[r²SCAN] monoclinic Hf₄Ti₂C₃Sb₃ (C2/c): 5d-projected local density of states at the Fermi level per eV per hafnium atom = 0.50, 3d-projected local density of states at the Fermi level per eV per titanium atom = 0.88, 2p-projected local density of states at the Fermi level per eV per carbon atom = 0.083, 5s-projected local density of states at the Fermi level per eV per antimony atom = 0.025, 5p-projected local density of states at the Fermi level per eV per antimony atom = 0.52